r²SCAN+rVV10 predicts that rhombohedral Sc₂Cr₂Se₃S₃ [R3, #146] has a calculated density of 4.30 g/cm3, an energy relative to the most stable decomposition products of 89 meV per atom and a cohesive energy Ec of 4.76 eV per atom.
r²SCAN predicts that Pr3Ga5O12 [Pmc21] has a calculated density of 7.07 g/cm3 and an energy relative to the most stable decomposition products of 98 meV per atom. When Pr3Ga5O12 (garnet, Ia-3d) is measured, the density is 6.4 g/cm³.
r²SCAN predicts that Ta2N [P-31m] has a calculated density of 15.67 g/cm3, an energy relative to the most stable decomposition products of -111 meV per atom, a cohesive energy Ec of 7.94 eV per atom and a total density of states (TDOS) at EF of 0.29 per eV per atom. In experiments on Ta2N (P63/mmc), the cohesive energy is 7.98 eV per atom (atomization enthalpy at 298 K, thermochemical cycle). In experiments on Ta2N (hexagonal, P63/mmc), the density is 15.86 g/cm³ (theoretical density).
r²SCAN gives tetragonal KCuH₂ [I4/mcm, #140] a calculated density of 2.78 g/cm3, an energy relative to the most stable decomposition products of 130 meV per atom and a cohesive energy Ec of 2.42 eV per atom.
r²SCAN gives tetragonal NaTlSe₂ [I4̄2d, #122] a calculated density of 5.00 g/cm3, an energy relative to the most stable decomposition products of 8 meV per atom and a cohesive energy Ec of 2.74 eV per atom.
r²SCAN predicts that layered perovskite BaLa₄Ti₄O₁₅ has a calculated density of 6.27 g/cm3, an energy relative to the most stable decomposition products of 20 meV per atom and a cohesive energy Ec of 6.88 eV per atom.
r²SCAN predicts that orthorhombic NaIO₂F₂ [Cmcm, #63] has a calculated density of 3.92 g/cm3, an energy relative to the most stable decomposition products of -68 meV per atom and a cohesive energy Ec of 3.13 eV per atom.
r²SCAN predicts that LaPO4 [P21/c] has a calculated density of 5.03 g/cm3, an energy relative to the most stable decomposition products of -179 meV per atom and a cohesive energy Ec of 6.41 eV per atom. When it is measured, the density is 5.08 g/cm³ (monazite, calculated from cell).
r²SCAN predicts that monoclinic Ca₂ThS₃ [C2/m, #12] has a calculated density of 4.91 g/cm3, an energy relative to the most stable decomposition products of 114 meV per atom, a cohesive energy Ec of 5.37 eV per atom and a total density of states (TDOS) at EF of 0.46 per eV per atom.
r²SCAN+rVV10 gives Zn2B2O5 [Cm] a calculated density of 3.95 g/cm3, an energy relative to the most stable decomposition products of 83 meV per atom and a cohesive energy Ec of 5.52 eV per atom.
r²SCAN predicts that tetragonal LaIrSbO [P4/nmm, #129] has a calculated density of 9.68 g/cm3, an energy relative to the most stable decomposition products of 18 meV per atom, a cohesive energy Ec of 6.03 eV per atom and a total density of states (TDOS) at EF of 0.31 per eV per atom.
PBEsol predicts that orthorhombic Mg₄Al₄Si₃ [Immm, #71] has a calculated density of 2.42 g/cm3 and a total density of states (TDOS) at EF of 0.39 per eV per atom.
r²SCAN+rVV10 gives orthorhombic SrBr₂ [Pnma, #62] a calculated density of 4.57 g/cm3, an energy relative to the most stable decomposition products of -829 meV per atom and a cohesive energy Ec of 4.06 eV per atom. Experimentally, SrBr2 (P4/n) has a density of 4216 kg/m³ (297 K) and a cohesive energy of 3.83 eV per atom (heats of formation).
r²SCAN predicts that rhombohedral CuInHfO₄ [R3m, #160] has a calculated density of 6.89 g/cm3, an energy relative to the most stable decomposition products of 336 meV per atom and a cohesive energy Ec of 5.49 eV per atom.
r²SCAN gives monoclinic GaAsP₂O₈ [C2, #5] a calculated density of 3.88 g/cm3, an energy relative to the most stable decomposition products of 36 meV per atom and a cohesive energy Ec of 4.99 eV per atom.
r²SCAN+rVV10 gives KBrO3 [R3m] a calculated density of 3.42 g/cm3, an energy relative to the most stable decomposition products of 115 meV per atom and a cohesive energy Ec of 2.91 eV per atom. Experimentally, it has a density of 3.24 g/cm³.